formula	space group	functional	reflectance (450 nm) [%]	reflectance (550 nm) [%]	reflectance (633 nm) [%]	reflectance (650 nm) [%]
Sr2Pd4SnBi3	P-4m2	r2SCAN+rVV10	31	47	63	64